{"compound": "the reaction Hf(NH3)Cp2Cl* → Hf(NH3)Cp2* + Cl* on Hf/N-terminated HfN(100)", "method": "rev-vdW-DF2", "Hf-Cl distance in the transition state (breaking bond) [Å]": 3.31, "magnitude of the transition state's imaginary frequency (rigid slab) [cm-1]": 75, "net Bader charge on the adsorbate in the transition state [e]": -0.50, "zero-point correction to the forward barrier [eV]": 0.05}